| compound | symmetry | functional | modulus of elasticity in shear [GPa] | Young's modulus E [GPa] |
|---|---|---|---|---|
| Hg2Cd2ZnSe5 | I-4m2 | r2SCAN+rVV10 | 15 | 42 |
| Hf2RuOs | Fm-3m, No. 225 | r2SCAN | 119 | 303 |
| arsenopyrite-type RuSbTe | - | r2SCAN | 81 | 197 |
| ordered Sr0.25Ca0.75SnO3 | Pm, No. 6 | r2SCAN | 88 | 223 |
| Nb2Te2S | P21/m, No. 11 | r2SCAN | 17 | 43 |
| AgIn2SbTe2 | I-4m2, No. 119 | r2SCAN | 16 | 43 |
| YCuSi2 | Cmcm, No. 63 | r2SCAN | 70 | 174 |
| LiSnTe2 | C2/c | r2SCAN+rVV10 | 22 | 54 |
| LaTeCl | Pnma, No. 62 | r2SCAN+rVV10 | 31 | 80 |
| YNbB4 | P6/mmm, No. 191 | r2SCAN+rVV10 | 224 | 506 |
| Sr3Zn2Ga | C2/c, No. 15 | r2SCAN | 12 | 32 |
| CdAlBiTe | R3m, No. 160 | r2SCAN+rVV10 | 19 | 51 |
| YCu3V4O12 | Im-3, No. 204 | r2SCAN | 115 | 296 |
| Na2BaSi2O6 | P21, No. 4 | r2SCAN | 30 | 79 |
| Y3CuO6 | P-1, No. 2 | r2SCAN+U | 68 | 178 |
| ordered Ba1.75Sr0.25La4CuPtO10 | C2/m, No. 12 | r2SCAN+U | 51 | 136 |